MACE-MPA-0 (machine-learned potential) predicts that a neutral Al antisite on the Ga site (AlGa) in rhombohedral GaAlO₃ [R3̄] (40-atom cell, μ_i = μ_i(pure element)) has an E_form of -2.8 eV.
DFT (PBEsol) gives monoclinic Ge₂STe (010) [Cm] (film 8.0 angstroms in thickness) a conduction band minimum below the vacuum level of 4.1 eV.
DFT (PBE) predicts that tetragonal Sr₂Ca₂AsPBr₂ [I4/mmm] has a cell volume per atom of 29 Å3/atom.
SevenNet-l3i5 (machine-learned potential) predicts that a neutral O-site vacancy (VO) (site 2 of 5) in monoclinic In₂GeSiO₇ [Cm] (33-atom cell, μ_i = μ_i(pure element)) has an E_form of 3.4 eV.
DFT (PBEsol) gives the (001) surface of δ′-Ti2N [I41/amd] (6.6 Å film) an average nearest-neighbor distance ⟨d_NN⟩ of 2.034 Å, a slab thickness between the outermost nuclei of 4.627 Å and a smallest interatomic separation of 1.978 Å.
DFT (PBEsol) gives cubic ScGaAl₆N₈ [F4̄3m] a heat of formation of -1.4 eV/atom.
DFT (PBEsol) predicts that trigonal NiCuAl [P3m1] has a heat of formation of -0.1 eV/atom.
PBE+D4 predicts that a nanosheet of monoclinic Bi₃SbTe₆ [Cm] (N = 2 layers) has a cleaving energy of 0.5 J/m^2.
DFT-LDA predicts that the (110) surface of HfSiO4 [I41/amd] (11.6 Å film) has an ionisation energy of 8.1 eV.
DFT (PBE) predicts that orthorhombic BaI₂ (001) (film 10.8 angstroms in thickness) has a conduction band minimum below the vacuum level of 2.5 eV.
PET-OMat-S (machine-learned potential) gives rhombohedral Ga₂SbBi [R3m] a cell volume per atom of 32 Å3/atom.
PW91 predicts that orthorhombic IrCo₂Ni (110) [Pmmm] (film 8.4 angstroms in thickness) (remark: not the ground state) has a magnetic moment per atom of 1.2 μ_B/atom.
optB88-vdW predicts that a neutral Si antisite on the C site (SiC) in trigonal Ge₃Si₂C [P3m1] (24-atom cell, μ_i = μ_i(pure element)) (remark: doubtful: it includes the strain energy of another functional's geometry) has an E_form of -1.8 eV.
r2SCAN+SOC gives tetragonal CaZnBiF (100) [P4/nmm] (film 8.4 angstroms in thickness) (remark: doubtful: it includes the strain energy of another functional's geometry) an E_surf of 0.4 J/m^2.
DFT (PBE) gives trigonal Ba₂OS (112̄0) [P3m1] (film 6.9 angstroms in thickness) an ionisation energy of 3.8 eV.
DFT (r2SCAN) gives orthorhombic Ga₄AlP₅ (100) [Imm2] (film 3.9 angstroms in thickness) an average nearest-neighbor distance ⟨d_NN⟩ of 2.278 Å, a slab thickness between the outermost nuclei of 2.296 Å and a smallest interatomic separation of 2.275 Å.